Computed values

LDA gives a sheet of Nb3TeI7 (P3m1) (2 layers) (remark: doubtful) an ionization energy of 4.49 eV.
HISS gives a (110) film of CuGeP2 (about 8 Å thick (on the ordered crystal's own axes), with Sb for the outermost P) an ionization energy of 5.25 eV.
SG4 gives the perovskite BaHfS3 (001) surface (film thickness 10.4 Å) (remark: doubtful: the cells may differ in a second way, such as a distortion that only some of them made, so their differences needn't come from the stated change) an ionization energy of 5.69 eV.
GGA-PBEsol predicts that a neutral Sb-on-In antisite in a sheet of InSbSe3 (35-atom cell) (remark: doubtful) has an ionization energy of 5.31 eV.